Calculated properties

At the PBE+D3 level, CuPt-ordered InGaSb2 (+2.4% biaxial strain in the (0001) plane) (remark: without LO-TO splitting) shows a highest optical phonon frequency at Γ of 201 cm-1.

At the DFT (PBE) level, KCl shows a lattice constant a of 6.382 angstrom, a mass density of 1.905 g/cm3, a ⟨dNN⟩ of 3.191 angstrom, a shortest K–neighbor distance in the first coordination shell of 3.191 angstrom and a distance from K to its farthest first-shell neighbor of 3.191 angstrom. Experimentally, it has a = 6.293 Å (diffraction calibration standard) and a density of 1.98 g/cm³ (cubic, 298 K).

According to r2SCAN meta-GGA, trigonal Si3C2Sn (space group P3m1) (-2.4% biaxial strain in the (0001) plane) has a calculated band gap of 0.00 eV.

At the DFT-LDA level, orthorhombic Na2Bi2S3Se (space group Imm2) (+0.8% uniaxial strain along [001]) shows a V/N of 23.3 A^3/atom.